{"formula": "elementary step CH3OH* → CH3O* + H* on CO-covered Rh(111) with 9.9 preadsorbed CO per nm²", "case": "periodic surface cell of 1.01 square nanometres", "xc": "r²SCAN+rVV10//rev-vdW-DF2", "remark": "not checked against measurements; the slab's lower magnetic state isn't used", "reaction energy with each species adsorbed separately [eV]": 0.34}
{"formula": "aqueous conversion of [CdCl2(OH)(H2O)2]⁻ (trigonal bipyramidal, singlet) to [CdCl2(OH)]⁻ (trigonal planar, singlet)", "case": "H₂O(l) used to balance the equation", "xc": "PBE0-D3(BJ)/SMD//B3LYP-D4 with no outer waters", "remark": "not checked against measurements", "Gibbs energy change under standard-state conditions at 25 °C [kJ/mol]": -6.4}
{"formula": "the 180° domain wall on (110) in polar orthorhombic (Pca21) ZrO2", "case": "with the tetragonal pattern kept and the polar layers in register", "xc": "r2SCAN", "remark": "not checked against measurements", "domain wall energy per unit area [mJ/m²]": 265.9, "barrier for the whole domain wall to move one step, with oxygen crossing the cation plane [mJ/m²]": 671.5, "polarization step across the DW, with oxygen crossing the cation plane [μC cm⁻²]": 135.9}
{"formula": "amorphous W80O20", "case": "melt-quenched", "xc": "r²SCAN on PBEsol geometries", "remark": "a learned potential made the glass", "DOS at E_F [states/(eV atom)]": 0.55}